{"compound": "Pca2_1 HfO2 (001) slab in vacuum (4 cation layers)", "system": "c as the polar axis, 1×2 slab, 1 O²⁻ removed from the negative side and placed on the positive side in each 52 Å² cell", "method": "one-shot HSE06 on r²SCAN+rVV10 orbitals and geometries", "remark": "not checked against measurements", "polymorph energy of the bulk from which the slab was cut, measured from the monoclinic (P21/c) bulk [meV per cation]": 71.9}